| compound | symmetry | method | E_form [eV atom⁻¹] |
|---|---|---|---|
| B2CLuNi2 | No. 139 | SevenNet-0 (machine-learned potential) | -0.6 |